1. CaY₃Te₃I₂ (space group P3m1): r2SCAN+rVV10 least plasma energy over polarisations 0.19 eV, ratio of the second-greatest to the greatest of the three principal plasma energies 1, share of sunlight that a flat surface absorbs 53 %, transmittance of daylight through a film 200 nm thick 10 %, plasmonic quality −ε1/ε2 at 555 nm 0.00, reflectance at 555 nm 7 %
2. Ga₂Ge₂S₇ (space group Cmc2₁): r2SCAN shear modulus 20 GPa, Young's modulus 49 GPa
3. ScNb₃O₆ (space group P6₃22): SCAN volume 12 Å³/atom
4. Zn₂AsI (space group Pna2₁): r2SCAN formation energy -0.4 eV/atom